Computed values

With transition-state theory on r2SCAN+rVV10, we obtain for the reaction HfCp(NMe2)3 → C11H22HfN3* + H* (by C-H scission; HfCp(NMe2)3 = (cyclopentadienyl)tris(dimethylamido)hafnium) at a full inhibitor layer of 1,3-dimethylimidazol-2-ylidene (bound by IMe → C5H7N2* + ½ H2; 3.8 per nm²) on clean (0001) surface of ruthenium (1.57 nm² cell, gas at 10 Pa) (remark: not checked against measurements; from a constrained structure, not a true saddle; the final products' energy is unknown; with estimated vibrations) a log10 of the site-normalized net reaction rate in s⁻¹ at 150 °C, with competing channels neglected of -40.7, a log10 of the site-normalized net reaction rate in s⁻¹ at 250 °C, with competing channels neglected of -34.3 and a log10 of the site-normalized net reaction rate in s⁻¹ at 350 °C, with competing channels neglected of -29.8.
With transition-state theory on ωB97M-V//r2SCAN+rVV10, we obtain for the reaction O-H* + Ru(tmm)(CO)3 → O-Ru(CO)3(tmm·H)* (Ru(tmm)(CO)3 = tricarbonyl(trimethylenemethane)ruthenium) at a full inhibitor layer of bis(dimethylamino)dimethylsilane (bound by SiMe2(NMe2)2 + H* → SiC4H12N* + C2H7N; 2.0 per nm²) on β-Si3N4(0001) with mixed OH/NH termination (6.0 and 6.0 groups per nm², respectively) (1.50 nm² cell, gas at 10 Pa) (remark: not checked against measurements; a structure isn't fully relaxed; from a constrained structure, not a true saddle; the final products' energy is unknown; the slab has a lower form; with estimated vibrations) a log10 of the site-normalized net reaction rate in s⁻¹ at 150 °C, with competing channels neglected of -43.6, a log10 of the site-normalized net reaction rate in s⁻¹ at 250 °C, with competing channels neglected of -35.5 and a log10 of the site-normalized net reaction rate in s⁻¹ at 350 °C, with competing channels neglected of -29.9.
With transition-state theory on optB88-vdW//r2SCAN+rVV10, we obtain for the reaction O-H* + Hf(MeCp)2Me2 → O-Hf(MeCp)2Me* + CH4 (Hf(MeCp)2Me2 = dimethylbis(methylcyclopentadienyl)hafnium) at a full inhibitor layer of bis(dimethylamino)dimethylsilane (bound by SiMe2(NMe2)2 + H* → SiC4H12N* + C2H7N; 2.1 per nm²) on amorphous SiO2 with 4.1 OH/nm² (1.45 nm² cell, gas at 10 Pa) (remark: not checked against measurements; one patch of a glass that a learned potential made; the slab has a lower form; with estimated vibrations) a log10 of the site-normalized net reaction rate in s⁻¹ at 150 °C, with competing channels neglected of -9.6, a log10 of the site-normalized net reaction rate in s⁻¹ at 250 °C, with competing channels neglected of -8.3 and a log10 of the site-normalized net reaction rate in s⁻¹ at 350 °C, with competing channels neglected of -7.5.
With transition-state theory on r2SCAN+rVV10, we obtain for the reaction MoCp2H2 → MoH2(C5H5)* + C5H5* (MoCp2H2 = bis(cyclopentadienyl)dihydridomolybdenum) at a full inhibitor layer of bis(dimethylamino)dimethylsilane (bound by SiMe2(NMe2)2 → SiC4H12N* + C2H6N*; 1.1 per nm²), less one molecule per cell, on clean TiN(100) surface (1.78 nm² cell, gas at 10 Pa) (remark: not checked against measurements; a spectator ligand has slipped on or left its metal; an unconfirmed saddle; its electronic state is in doubt; with estimated vibrations) a log10 of the site-normalized net reaction rate in s⁻¹ at 150 °C, with competing channels neglected of -7.0, a log10 of the site-normalized net reaction rate in s⁻¹ at 250 °C, with competing channels neglected of -3.2 and a log10 of the site-normalized net reaction rate in s⁻¹ at 350 °C, with competing channels neglected of -0.5.
Calculations on the reaction [C4H9O3P]H* + Mo(NtBu)2(NMe2)2 → [C4H9O3P]Mo(NtBu)2(NMe2)* + HNMe2 (Mo(NtBu)2(NMe2)2 = bis(tert-butylimido)bis(dimethylamido)molybdenum) at a full inhibitor layer of butylphosphonic acid (bound by BuPO3H2 + OH* → PC4H10O3* + H2O; 5.4 per nm²) on amorphous Al2O3 with 7.2 OH/nm² (1.11 nm² cell, gas at 10 Pa) with transition-state theory on HSE06-D3(BJ)//r2SCAN+rVV10 (remark: not checked against measurements; a chelated product may be lower; crowded by its periodic images; one patch of a glass that a learned potential made; the reference layer relaxed to a lower form; the slab has a lower form; with estimated vibrations) yield a log10 of the site-normalized net reaction rate in s⁻¹ at 150 °C, with competing channels neglected of -10.1, a log10 of the site-normalized net reaction rate in s⁻¹ at 250 °C, with competing channels neglected of -8.8 and a log10 of the site-normalized net reaction rate in s⁻¹ at 350 °C, with competing channels neglected of -7.9.
Calculations on the reaction O-H* + HfCp(NMe2)3 → O-Hf(C5H5)(NMe2)2* + HNMe2 (HfCp(NMe2)3 = (cyclopentadienyl)tris(dimethylamido)hafnium) at a full inhibitor layer of 2,2,6,6-tetramethyl-3,5-heptanedione (enol) (bound by Hthd + OH* → C11H19O2* + H2O; 1.7 per nm²) on amorphous HfO2 with 6.7 OH/nm² (1.19 nm² cell, gas at 10 Pa) with transition-state theory on ωB97M-V//r2SCAN+rVV10 (remark: not checked against measurements; from a constrained structure, not a true saddle; one patch of a glass that a learned potential made; the final products' energy is unknown; with estimated vibrations) yield a log10 of the site-normalized net reaction rate in s⁻¹ at 150 °C, with competing channels neglected of -49.0, a log10 of the site-normalized net reaction rate in s⁻¹ at 250 °C, with competing channels neglected of -41.0 and a log10 of the site-normalized net reaction rate in s⁻¹ at 350 °C, with competing channels neglected of -35.6.
With transition-state theory on r2SCAN+rVV10, we obtain for the reaction triazole → C2H3N3* (with its ring open; triazole = 1,2,4-triazole) on clean (110) surface of tungsten (1.13 nm² cell, gas at 10 Pa) (remark: this method missed its lab check on sticking probabilities; with estimated vibrations) a log10 of the site-normalized net reaction rate in s⁻¹ at 150 °C, with competing channels neglected of 4.5, a log10 of the site-normalized net reaction rate in s⁻¹ at 250 °C, with competing channels neglected of 4.4, a log10 of the site-normalized net reaction rate in s⁻¹ at 350 °C, with competing channels neglected of 4.4 and a log10 of the site-normalized net reaction rate in s⁻¹ at 450 °C, with competing channels neglected of 4.4.
Calculations on the reaction hexyne → C6H9* + H* (by C-H scission; hexyne = 3-hexyne) on clean (110) surface of molybdenum (1.12 nm² cell, gas at 10 Pa) with transition-state theory on r2SCAN+rVV10 (remark: this method missed its lab check on sticking probabilities; assumes that the H is carried off) yield a log10 of the site-normalized net reaction rate in s⁻¹ at 150 °C, with competing channels neglected of 4.5, a log10 of the site-normalized net reaction rate in s⁻¹ at 250 °C, with competing channels neglected of 4.4, a log10 of the site-normalized net reaction rate in s⁻¹ at 350 °C, with competing channels neglected of 4.4 and a log10 of the site-normalized net reaction rate in s⁻¹ at 450 °C, with competing channels neglected of 4.3.
Calculations on the reaction O-[C4H12NSi]* + Hf(NMe2)4 → O-Hf(NMe2)3* + [C4H12NSi]NMe2 (Hf(NMe2)4 = tetrakis(dimethylamido)hafnium) at a full inhibitor layer of bis(dimethylamino)dimethylsilane (bound by SiMe2(NMe2)2 + H* → SiC4H12N* + C2H7N; 1.4 per nm²), less one molecule per cell, on Cu2O(100) with 5.6×10¹⁴ cm⁻² bridging OH (copper native oxide model) (1.43 nm² cell, gas at 10 Pa) with transition-state theory on HSE06-D3(BJ)//r2SCAN+rVV10 (remark: not checked against measurements; with estimated vibrations) yield a log10 of the site-normalized net reaction rate in s⁻¹ at 150 °C, with competing channels neglected of -11.1, a log10 of the site-normalized net reaction rate in s⁻¹ at 250 °C, with competing channels neglected of -9.7 and a log10 of the site-normalized net reaction rate in s⁻¹ at 350 °C, with competing channels neglected of -9.0.
Calculations on the reaction O-H* + Mo(MeCp)(CO)2(NO) → O-Mo(CO)2(NO)* + MeCpH (Mo(MeCp)(CO)2(NO) = dicarbonyl(methylcyclopentadienyl)(nitrosyl)molybdenum) on hydroxylated m-ZrO2(-111) slab carrying 4.5 bridging OH per nm² (1.33 nm² cell, gas at 10 Pa) with transition-state theory on HSE06-D3(BJ)//r2SCAN+rVV10 (remark: r2SCAN+rVV10 missed its lab check on sticking probabilities; with estimated vibrations) yield a log10 of the site-normalized net reaction rate in s⁻¹ at 150 °C, with competing channels neglected of -0.3, a log10 of the site-normalized net reaction rate in s⁻¹ at 250 °C, with competing channels neglected of -0.6, a log10 of the site-normalized net reaction rate in s⁻¹ at 350 °C, with competing channels neglected of -0.8 and a log10 of the site-normalized net reaction rate in s⁻¹ at 450 °C, with competing channels neglected of -0.9.
With transition-state theory on rev-vdW-DF2//r2SCAN+rVV10, we obtain for the reaction HfCp2Me2 → Hf(C5H5)Me2* + C5H5* (HfCp2Me2 = bis(cyclopentadienyl)dimethylhafnium) on clean (111) surface of platinum (1.07 nm² cell, gas at 10 Pa) (remark: this method missed its lab check on sticking probabilities; a higher saddle may lie on the way; a lower, reacted state exists; its electronic state is in doubt; the product can fall back, so it assumes a further step that takes 1 s) a log10 of the site-normalized net reaction rate in s⁻¹ at 150 °C, with competing channels neglected of 4.1, a log10 of the site-normalized net reaction rate in s⁻¹ at 250 °C, with competing channels neglected of 3.8, a log10 of the site-normalized net reaction rate in s⁻¹ at 350 °C, with competing channels neglected of 1.1 and a log10 of the site-normalized net reaction rate in s⁻¹ at 450 °C, with competing channels neglected of -1.1.
With transition-state theory on r2SCAN+rVV10, we obtain for the reaction Ru(EtCp)2 → C14H17Ru* + H* (by C-H scission; Ru(EtCp)2 = bis(ethylcyclopentadienyl)ruthenium) on clean (111) surface of copper (0.88 nm² cell, gas at 10 Pa) (remark: this method missed its lab check on sticking probabilities; assumes that the H is carried off; crowded by its periodic images; with estimated vibrations) a log10 of the site-normalized net reaction rate in s⁻¹ at 150 °C, with competing channels neglected of 1.4, a log10 of the site-normalized net reaction rate in s⁻¹ at 250 °C, with competing channels neglected of 1.3, a log10 of the site-normalized net reaction rate in s⁻¹ at 350 °C, with competing channels neglected of 1.0 and a log10 of the site-normalized net reaction rate in s⁻¹ at 450 °C, with competing channels neglected of 0.9.